DFT results

Crystal & Space group & Case & Theory & E$_{strained}$ − E$_{unstrained}$ [meV atom⁻¹] & avg. in-plane stress (+ = tension) [GPa] \\
\hline
ScIn2GaN4 & Cm & -0.5% biaxial strain in the (001) plane & DFT (LDA) & 0.504 & -1.177 \\